When the recoil ejection of Hf from the surface of hydroxylated monoclinic HfO2(-111), with 2.3 terminal OH, 2.3 bridging OH and 2.3 H2O per nm² (kick along the outward normal to the Hf atom, which has 6 Hf-O bonds to the surface and lies 2.31 Å below the highest atom, 1.31 nm² cell at 0 K, one trajectory after a recoil of 20.85 eV, the departing fragment being the kicked atoms with any ligands that hung on them, less any that have broken away) is calculated with r2SCAN molecular dynamics (remark: may be off, as the trajectory didn't conserve energy well), the kinetic energy of the departing fragment along the normal (at 11.8 fs) is 18.56 eV, the kinetic energy of the departing fragment along the normal (at 23.8 fs) is 14.55 eV, the kinetic energy of the departing fragment along the normal (at 35.8 fs) is 11.02 eV, the kinetic energy of the departing fragment along the normal (at 52.3 fs) is 7.68 eV, the kinetic energy of the departing fragment along the normal (at 70.3 fs) is 5.83 eV and the kinetic energy of the departing fragment along the normal (at 94.3 fs) is 3.06 eV.